Simulation summary

## orthorhombic Mn<sub>3</sub>Co<sub>2</sub>PtNi<sub>2</sub> intermetallic (space group Fmm2), +2.4% biaxial strain in the (001) plane
r2SCAN meta-GGA results
remark: doubtful: it relaxed to a cell whose proportions differ from the given one's by over 8%
net magnetic moment μ: 0.0 μB per atom